Q: What does MACE-MPA-0 (machine-learned potential) give for a neutral O interstitial in Cu2GaBSe4 (I-4, No. 82) (32-atom cell, from the pure elements)?
A: The defect formation energy is -1.28 eV.

Task: estimate the PET-OMat-S (machine-learned potential) result for a neutral Ni-on-Si antisite (next to 4 Ni) in CoNi3Si8 (Pmmm) (24-atom cell, from the pure elements).
Answer: defect formation energy -0.14 eV

Task: estimate the GGA-PBEsol result for a neutral vacant Sc site (site 1 of 2) in ScInN2 (P-1, No. 2) (24-atom cell, from the pure elements) (remark: doubtful: it relaxed to a cell whose proportions differ from the given one's by over 8%).
Answer: defect formation energy 9.13 eV

Q: What does vdW-DF-cx give for a neutral vacant Se site (site 1 of 4) in W3MoSe8 (P-6m2, No. 187) (36-atom cell, from the pure elements) (remark: doubtful: it includes the strain energy of another functional's geometry)?
A: The defect formation energy is 3.05 eV.

Q: What does revPBE give for a neutral vacant N site in rocksalt InN (32-atom cell, In-rich) (remark: doubtful: it includes the strain energy of another functional's geometry)?
A: The defect formation energy is 1.93 eV.

Task: estimate the GGA-PBE result for a neutral H interstitial in Sn3GeO8 (Immm) (24-atom cell, from the pure elements).
Answer: defect formation energy 0.52 eV

Q: What does DFT-LDA give for neutral interstitial In in CuIn2O4 (Fd-3m, No. 227) (28-atom cell, from the pure elements) (remark: doubtful: it includes the strain energy of another functional's geometry)?
A: The defect formation energy is -3.13 eV.

Q: What does SevenNet-0 (machine-learned potential) give for neutral interstitial O in Zr3TiO8 (I-42m, No. 121) (24-atom cell, from the pure elements)?
A: The defect formation energy is 1.95 eV.

Q: What does MACE-MPA-0 (machine-learned potential) give for a neutral vacant Zr site in BaZrO3 (Cmmm, No. 65) (under +0.8% of biaxial strain in the (110) plane, 30-atom cell, from the pure elements)?
A: The defect formation energy is 15.81 eV.

Task: estimate the r2SCAN meta-GGA result for a neutral vacant Ag site in LaAgSb2 (P4/nmm, No. 129) (32-atom cell, from the pure elements).
Answer: defect formation energy 0.90 eV

Task: estimate the GGA-PBEsol result for a neutral vacant Mg site in rutile MgF2 (P42/mnm, No. 136) (under -2.4% of biaxial strain in the (001) plane, 24-atom cell, Mg-rich).
Answer: defect formation energy 12.96 eV

Task: estimate the PET-OMat-S (machine-learned potential) result for a neutral vacant Al site in ScAlN2 (C2/m, No. 12) (under +1% of biaxial strain in the (11-20) plane ({110} on the underlying cubic axes), 36-atom cell, from the pure elements).
Answer: defect formation energy 7.76 eV

Q: What does PBE+D3 give for a neutral vacant O site in delafossite CuInO2 (28-atom cell, from the pure elements) (remark: doubtful: it includes the strain energy of another functional's geometry)?
A: The defect formation energy is 3.16 eV.

Q: What does MACE-MPA-0 (machine-learned potential) give for a neutral Si vacancy (4-fold site) in SnSi3O8 (Immm) (36-atom cell, from the pure elements)?
A: The defect formation energy is 11.37 eV.

Q: What does SCC-DFTB (tight binding) give for a neutral vacancy (site 2 of 2) in 4H-Ag (36-atom cell, from the pure elements)?
A: The defect formation energy is 1.30 eV.

Task: estimate the MACE-MPA-0 (machine-learned potential) result for a neutral vacant Zr site in Zr2TiN3 (P-3m1, No. 164) (24-atom cell, from the pure elements).
Answer: defect formation energy 3.07 eV